* Cd₂SSe (11-20) surface (P3m1), 6.3 Å slab: LDA calculated band gap 1.8 eV
* Al₃B₂As₅ (100) surface (Imm2), 5.6 Å slab: HSE06 calculated band gap 0.5 eV
* zirconium molybdenum germanide (Zr₂MoGe₆) (C222), (001) face, 20.6 Å slab: HSE06 calculated band gap 0.0 eV
* barium gold phosphide (Ba₂AuP) (Fm-3m), (110) face, 8.3 Å slab: HSE03 calculated band gap 0.6 eV
* Ba-Sr-Zn compound Ba₄SrZn₅ (P4/mmm), (110) face, 11.2 Å slab: HSE12s calculated band gap 0.0 eV
* rubidium lithium chromium iodide (Rb₂LiCrI₆), (10-10) thin film, slab thickness of about 14 Å, indexed in the ordered cell, I atoms nearest the surface replaced with Br: HSE03 calculated band gap 1.9 eV
* gallium sulfide (Ga₂S₅) (I4/m): LC-ωPBE calculated band gap 7.4 eV
* potassium manganese mercury chloride (K₂MnHgCl₆) (P-1): HISS (remark: not the ground state; doubtful: the cells may differ in a second way, such as a distortion that only some of them made, so their differences needn't come from the stated change) calculated band gap 3.2 eV
* vanadium thallium fluoride (VTlF₂) (R-3m), (11-20) face, 9.8 Å slab: GGA-PBEsol calculated band gap 0.0 eV
* GeS (germanium monosulfide) (P6₃mc): LDA calculated band gap 0.0 eV; vs lab value: GeS (orthorhombic, Pnma): band gap = 1.8 eV
* Ge2Sb2Se5 (P-3m1), sheet, 2 layers: rev-vdW-DF2 calculated band gap 0.3 eV
* tantalum tin platinum selenide (TaSn₂PtSe₈) (Pm), freestanding sheet, 1L: r2SCAN+D3(BJ) calculated band gap 0.0 eV
* cesium thallium vanadium selenide (Cs₂TlVSe₄) (I-42m), (100) face, 12.7 Å slab: HSE06 calculated band gap 2.2 eV
* Sc5SnTe5 (C2/m), (100) surface, 6.1 Å film: r2SCAN+SOC calculated band gap 0.0 eV
* Al4As3Sb (Pm): HSE06 calculated band gap 1.6 eV
* Ag-Cu compound Ag₆Cu (R-3m): HISS calculated band gap 0.0 eV
* Nb-Rh-Ni compound NbRhNi (Amm2), (100) face, 5.8 Å slab: r²SCAN calculated band gap 0.0 eV
* Sr4Ag (I4/m), (001) surface, 8.1 Å film: HSE06 calculated band gap 0.0 eV
* Mg-Y-Au compound MgYAu₂ (P4/mmm), (110) face, 7.2 Å slab: HSE12s calculated band gap 0.0 eV
* Pt-Cu compound Pt₅Cu₄ (I4/mmm), (110) face, 11.4 Å slab: HSE06 calculated band gap 0.0 eV
* barium strontium fluoride (BaSrF₂) (R-3m), (11-20) face, 8.8 Å slab: HISS+SOC calculated band gap 0.0 eV
* Ba-Cd compound BaCd (Pm-3m): HSE06 calculated band gap 0.0 eV
* strontium lead oxide (SrPb₃O₄) (Pm-3m): GGA-PBEsol calculated band gap 0.0 eV
* Ta-V-Rh compound Ta₃V₃Rh₂ (R32), (10-10) face, 10.0 Å slab: HSE06 calculated band gap 0.0 eV